Calculated properties

When Be on Si's site next to S on C's site in 4H-SiC [P63mc] (4H polytype, charge +1, spin 1/2, on the hexagonal site of Si and the quasi-cubic site of C, about C1 symmetry, nucleus: Si with 4 C at 1.87 to 1.89 Å, 1.87 Å from the atom with the most spin, the higher in isotropic coupling's size of 2 such) is calculated with PBEsol on HSE06 geometries (remark: the isotropic part lacks core polarization), the ²⁹Si isotropic hyperfine coupling constant is 13.2 MHz and the ²⁹Si anisotropic hyperfine parameter b (with A∥ = a + 2b) is -0.64 MHz.

We ran RPBE on rescaled rev-vdW-DF2 geometries on migration of the O atom from a deeper site toward the Al-terminated (110) surface of Al₃Ti (the most weakly bound atom of an adsorbed layer of 5.7 O atoms/nm² (4 per cell), with the others left on the surface, from its most stable site up to 2.15 Å deep to that on the surface) (remark: not checked against measurements; a lower minimum on the inner side makes the barrier from there higher; the highest saddle may be that of a move along the surface; the saddle leads to a state with another adatom moved; not the effective barrier, as the route passes a lower minimum that would trap the atom) and found that its transition-state energy relative to the initial state, excluding zero-point energy is 0.26 eV.

We ran r2SCAN+rVV10 on the band of the O-H stretch of hydrogen-bonded OH bonded to Si (one mode per cell) at the reacting site before the step O-HfCl3* + N2H4 → O-HfCl2(NHNH2)* + HCl (earlier: HfCl4 binds at O-H and loses Cl as HCl) on α-cristobalite SiO2(101) with 4.9 single silanols per nm² (1.6 nm² cell) (remark: not checked against measurements) and found that its infrared intensity per cell for polarization perpendicular to the surface is 110 km/mol.

When a Co_B center in cubic boron nitride [F4̄3m] (neutral, 2 unpaired electrons, 1e20 defects/cm³) is calculated with HSE06 (partly with r2SCAN force constants) + T-matrix and Boltzmann transport (remark: the same calculation in r2SCAN missed its lab check; leaves out scattering by the defect's spin or reorientation; rough, as its electronic state depends on the k-points; the force constants are rough), the average phonon-defect relaxation rate 1/τ at 3 THz, force-constant change only is 1.7 ns⁻¹, the average phonon-defect relaxation rate 1/τ at 4 THz, force-constant change only is 6.9 ns⁻¹, the average phonon-defect relaxation rate 1/τ at 6 THz, force-constant change only is 100 ns⁻¹, the average phonon-defect relaxation rate 1/τ at 8 THz, force-constant change only is 360 ns⁻¹, the average phonon-defect relaxation rate 1/τ at 12 THz, force-constant change only is 200 ns⁻¹ and the average phonon-defect relaxation rate 1/τ at 16 THz, force-constant change only is 130 ns⁻¹.